DFT results

Q: What does LDA give for the Pb(Ga) defect in Sc2InGaN4 [No. 11] (1 in every 4 substituted) (remark: doubtful: it includes the strain energy of another functional's geometry)?
A: The substitution energy is 3.34 eV.

Q: What does PBEsol give for Ge substituting for Sb in Ga4Al2As5Sb [Pm] (1 in 4) (remark: doubtful)?
A: The substitution energy is 0.53 eV.

Q: What does PET-OMat-S (machine-learned potential) give for N substituting for P (site 3 of 3) in Ga3BP3Sb [Pmm2] (1 in 12)?
A: The substitution energy is 0.55 eV.

Task: estimate the PBE result for the Al(Pb) defect (8-fold site) in alpha-Pb3V2O8 [No. 5] (1 in every 6 substituted) (remark: doubtful: it includes the strain energy of another functional's geometry).
Answer: substitution energy -1.34 eV